First-principles data

SiMe3(NHSiMe3) adsorbed on bare hexagonal La2O3(0001), coverage 0.83 per nm², intact | r2SCAN+rVV10 | Q_Bader(adsorbate), net: -0.03 e | E_vac(after adsorption) − E_vac(before adsorption): -0.35 eV
slab model of the monoclinic ZrO2 (-111) surface (P21/c, free-standing, 6 cation layers), both faces carrying 2 H2O each, Gd-doped (2 Gd for Zr, 1 V_O) per 44 Å² cell, dopants just beneath the outermost cation layer | PBEsol on r2SCAN+rVV10 geometries (remark: not checked against measurements; sensitive to the arrangement of H) | vacuum-level offset of the doped film minus that of the undoped film (dopant-side face relative to the opposite face): -0.40 eV
amorphous Zr2Al2O7, one H2 molecule, at one cell's bottleneck, in a ring of 3 Al, 2 Zr and 5 O atoms, centred 1.17 Å from the nearest atom of the undisturbed glass, closest contact H to O 1.74 Å | r2SCAN on r2SCAN+rVV10 geometries (remark: not checked against measurements; a learned potential made the glass; bonds of the glass change; for the intact gas, which may also react with the glass; a lower path may be missing) | activation energy of permeability (peak of the lowest-barrier path across the glass, gas-phase reference): 2.27 eV | ETS − E_min for diffusion (TS: highest point of the easiest path through the glass, min: lowest-energy site): 2.02 eV
ordered Hf0.5Zr0.5O2 [Pc, #7], Cr-for-Hf substitution, polar orthorhombic phase, Hf and Zr in alternate (001) planes, charge -1, spin 3/2, about C1 symmetry, nucleus: O with 1 Cr at 2.10 Å, 2 Zr at 2.13 to 2.30 Å and 1 Hf at 2.24 Å, 2.1 Å from the atom with the most spin | r2SCAN on HSE06 geometries (remark: in a test radical the isotropic part was over 25% off the all-electron value) | isotropic part of the ¹⁷O hyperfine tensor: 0.84 MHz | anisotropic ¹⁷O hyperfine coupling constant b (A∥ = a + 2b): 0.83 MHz